First-principles data

Within r2SCAN meta-GGA, Co<sub>6</sub>Pd<sub>2</sub>C (P4/mmm) is found to have a formation enthalpy of 0.20 eV/atom.

FeIn<sub>2</sub>Te<sub>4</sub> (Cm) was studied in r2SCAN+rVV10, where its average volume per atom equals 33.5 A^3/atom.

Within r2SCAN+U, Zn<sub>4</sub>TiO<sub>5</sub> (P2<sub>1</sub>/c) is found to have an average volume per atom of 12.0 A^3/atom.

Within r2SCAN meta-GGA, GdV (P-1) is found to have a largest local moment of 7.57 μB, a spontaneous magnetization of 1.93 T and a magnitude of the spin polarisation P at the Fermi energy of 4 %.